Calculated properties

Bi2Ge2S5, two-dimensional structure / r²SCAN / calculated band gap E_g 0.92 eV
CoFe3MnNi (P4mm) / PET-OMat-S (machine-learned potential) (remark: without LO-TO splitting) / highest-frequency Γ mode without LO–TO splitting 266 1/cm
C5CrMoSi3 (R3m) / GGA-PBEsol / calculated band gap E_g 0.00 eV
ordered HgS0.75Se0.25 (P-4m2) / MACE-MPA-0 (machine-learned potential) / incompressibility 46 GPa
TaV2C2 (R-3m) / PBEsol+DMFT / largest long-lived d-shell local moment in the paramagnetic state 0.161 μ_B / largest instantaneous d-electron local moment 1.779 μ_B / mass enhancement m*/m 1.209
Cd6Zn (R-3) / HSE12s (remark: doubtful) / electronic density of states near the Fermi level (within about 0.2 eV) 0.414 states/eV per atom
Pd4V5W3 (Imm2) / GGA-PBEsol / incompressibility 231 GPa
Al2Co3 (R-3m) / PET-OMat-S (machine-learned potential) / elastic stiffness c44 73.22 GPa / Poisson's ratio (Hill) 0.287 / longitudinal wave speed c_L in a polycrystal 6.325 km/s / polycrystalline transverse sound velocity 3.455 km/s / Debye temperature from elastic constants 504.0 K
RbAgSiCl6 (P312) / HSE06 / lattice parameter a 6.714 angstrom / c-axis length 6.942 angstrom / theoretical density 2.660 g/cc / average nearest-neighbour interatomic distance 2.403 angstrom / minimum first-shell distance around Si 2.217 angstrom / longest Si bond length in the first coordination shell 2.217 angstrom
C6H8N2 (P21/c) / rVV10 / direction-averaged hole mass m_h (harmonic mean) 1.641 m₀
Bi4CuPd3Sr2 (P-4m2) / r²SCAN / lattice parameter a 4.782 angstrom / c-axis length 11.11 angstrom / theoretical density 9.115 g/cc / average nearest-neighbour interatomic distance 2.906 angstrom
S2Se4W3 (P3m1), +1.5% uniaxial strain along [11-20] / HSE06+D3 / calculated band gap E_g 1.08 eV